First-principles data

| Crystal | Space group | Method | VRH shear modulus G [GPa] | VRH Young's modulus [GPa] | C11 [GPa] | C12 [GPa] | C13 [GPa] | C33 [GPa] |
|---|---|---|---|---|---|---|---|---|
| In7PAs6 | No. 160 | SevenNet-0 (machine-learned potential) | 17.45 | 46.01 | 67.67 | 31.09 | 28.86 | 67.72 |